DFT results

* tetragonal ordered Ba0.5Sr0.5AgTeF in P4mm: DFT (r2SCAN) average volume per atom 23.9 Å³ per atom
* tetragonal Eu4Sb2O in I4/mmm, +2.4% isotropic strain within the (001) plane: hybrid DFT (HSE06) largest atomic spin magnetic moment 6.734 Bohr magnetons
* chalcopyrite CuInSe2 in I-42d: DFT (r2SCAN) (remark: doubtful: the gap is so narrow that the bands may be crossed or inverted) computed minimum direct band gap 0.041 eV; vs experiment: band gap = 1.02 eV (chalcopyrite)
* hexagonal zirconium cobalt phosphide (ZrCo6P4) in P-6m2: DFT (PBEsol) average volume per atom 11.1 Å³ per atom
* hexagonal Ta-Cu compound TaCu5 in P-62m, +1% uniaxial strain parallel to [0001]: PET-MAD-S 1.6 (machine-learned potential) average volume per atom 12.7 Å³ per atom
* Mg2Sc2S3Te2 in P-3m1, on the lattice of Mg2Al2S3Te2: rSCAN computed band-gap energy 1.63 eV
* NpSO5, two-dimensional (2D) nanosheet, biaxial strain ε_∥ = +3.6%: DFT (PBEsol) (remark: doubtful) work function 6.49 eV
* PtAgRu6 in P4/mmm: DFT (r2SCAN) average volume per atom 14.1 Å³ per atom
* Cu4AlInS6 in Cm, +2% uniaxial strain along [001], other dimensions held: HLE17 computed band-gap energy 0.00 eV
* trigonal strontium iron chromium oxide (SrFeCr2O8) in P-3m1, under uniaxial strain of +2% in the [11-20] direction, other dimensions fixed: PBEsol+DMFT computed band-gap energy 0.00 eV
* CoPt3Ni12 in P4/mmm: TM (remark: doubtful: it includes the strain energy of another functional's geometry) ΔE_f -0.05 eV per atom
* tetragonal chromium molybdenum nitride (CrMoN2) in P4/mmm, external pressure of 3 GPa: PBEsol+DMFT computed band-gap energy 0.00 eV
* Ni3Au2AgGa2 in Amm2: DFT (r2SCAN) ΔE_f -0.03 eV per atom
* monoclinic platinum silver palladium germanide (Pt4AgPdGe2) in Cm: PET-OMAD-S (machine-learned potential) arithmetic mean of the Voigt and Reuss shear moduli 38.73 GPa, Hill-averaged Young's modulus 108.2 GPa, Hill-averaged Poisson ratio 0.397, speed of sound (longitudinal, polycrystalline) 3.814 km s⁻¹, polycrystalline transverse sound velocity 1.578 km s⁻¹, Θ_D (elastic) 214.5 K
* rhombohedral Ta-V compound Ta5V2 in R-3m: DFT (r2SCAN) D_calc 14.23 g cm⁻³, mean distance to the closest neighbouring atom 2.721 Å, unit-cell parameter a 4.564 Å, c-axis length 19.53 Å, first-shell ⟨d⟩ at the Ta site 2.901 Å
* orthorhombic yttrium tantalum oxide (YTaO4) in Cmc21: DD-r²SCANH computed band-gap energy 5.78 eV; vs experiment: YTaO4 (phase not stated): optical gap = 5.1 eV (absorbance spectrum)
* tetragonal hafnium telluride (HfTe) in P4/nmm, +2.4% isotropic strain within the (001) plane: rVV10 average volume per atom 26.6 Å³ per atom
* antifluorite K2ReCl6 in Fm-3m, +3% uniaxial strain along [001], other dimensions held: evGW@r²SCAN (remark: not the ground state) computed band-gap energy 4.81 eV
* SrCu4Sn in F-43m: DFT (r2SCAN) ΔE_f -0.10 eV per atom
* orthorhombic Au-In compound Au3In in Pmmn, +2.25% isotropic strain within the (001) plane: DFT (r2SCAN) distance from indium to the furthest atom in its first coordination sphere 3.081 Å, (001) out-of-plane strain -3.390 %
* Rh6AgCu in C2/m: SevenNet-0 (machine-learned potential) arithmetic mean of the Voigt and Reuss shear moduli 48.63 GPa, Hill-averaged Young's modulus 135.3 GPa, Hill-averaged Poisson ratio 0.392, speed of sound (longitudinal, polycrystalline) 4.895 km s⁻¹, polycrystalline transverse sound velocity 2.065 km s⁻¹, Θ_D (elastic) 286.0 K
* Sr2NiAg in P63/mmc, on the lattice of Sr2NiCu: r²SCAN+rVV10 electronic density of states near the Fermi level (within about 0.2 eV) 0.747 states/eV per atom
* monoclinic Ga3Al2N2P3 in Cm: SevenNet-0 (machine-learned potential) lowest zone-centre optic mode frequency (negative when imaginary) 75.35 cm-1
* tetragonal ordered Ba0.5Ca0.5MoO4 in I-4: hybrid DFT (HSE06) strong optical absorption onset E_onset at 10 μm⁻¹ 5.476 eV, R at 589 nm 11.58 %, real refractive index (589 nm) 2.032, extinction coefficient at 589 nm 0.000, real refractive index (193 nm) 2.073, extinction coefficient at 193 nm 1.339
* tetragonal Co-Pt compound Co3Pt5 in P4/mmm: EAM (force field) lowest zone-centre optic mode frequency (negative when imaginary) 49.13 cm-1
* HfZrTiNi4As3P in Pm, -2% biaxial strain in the (001) plane: DFT (r2SCAN) distance from arsenic to the furthest atom in its first coordination sphere 2.772 Å, (001) out-of-plane strain 1.567 %
* Ga3PAs2 in I-4m2: r²SCAN+D3(BJ) computed minimum direct band gap 1.469 eV
* trigonal Hf4SnS3Se7 in P3m1, -0.8% uniaxial strain parallel to [1-100]: HSE06+D3 unit-cell parameter a 3.691 Å, c-axis length 31.34 Å, D_calc 6.623 g cm⁻³, mean distance to the closest neighbouring atom 2.609 Å, shortest bond length from S to its first coordination sphere 2.534 Å, distance from sulfur to the furthest atom in its first coordination sphere 2.580 Å
* trigonal lithium molybdenum fluoride (Li2MoF6) in P312: DFT (r2SCAN) unit-cell parameter a 5.060 Å, c-axis length 4.440 Å, D_calc 3.775 g cm⁻³, mean distance to the closest neighbouring atom 1.982 Å, shortest bond length from F to its first coordination sphere 1.967 Å, distance from fluorine to the furthest atom in its first coordination sphere 2.066 Å
* tetragonal Si in P43212: DFT (r2SCAN) bulk modulus B_0 84 GPa; vs experiment: Si (diamond, Fd-3m): bulk modulus = 97.83 GPa (single crystal, from stiffness constants)
* orthorhombic ordered In0.2Ga0.4Al0.4P in C222: LAK computed band-gap energy 2.26 eV
* monoclinic Cr-Pd-Au compound CrPd3Au in C2/c, opposite spins on successive (001) layers: DFT (r2SCAN) electronic density of states near the Fermi level (within about 0.2 eV) 0.856 states/eV per atom, largest atomic spin magnetic moment 3.533 Bohr magnetons